First-principles data

bare Ru(0001), Ru atom (in C14H16Ru; bonded to 10 C, and to Ru of the surface) of reacted Ru(EtCp)2 (split into C14H16Ru (on Ru) and 2 × H (on Ru)), coverage 0.99 per nm²
functional: RPBE ΔSCF on r2SCAN+rVV10 geometries
remark: its lab check passed, but had no case like this; other products may be lower; less sure for a transition metal in a compound
binding energy of the Ru 3d5/2 photoemission line (zero at the Fermi level, calibrated using one measured line): 280.37 eV
Ru 3d5/2 CLS relative to the substrate component: 0.37 eV

clean RuAl(110), surface Ru atom (bonded to H, 6 Al and 4 Ru, and to 2 C of the adsorbate; 0.2 Å above the adsorbate-free surface's top heavy atom) beside reacted ZnEt2 (split into C2H5Zn (on Ru) and C2H5 (on Ru)), coverage 1.00 per nm²
functional: RPBE ΔSCF on r2SCAN+rVV10 geometries
remark: its lab check passed, but had no case like this; its calibration, in a metal, may not carry over; other products may be lower
binding energy of the Ru 3d5/2 photoemission line (zero at the Fermi level, calibrated using one measured line): 279.16 eV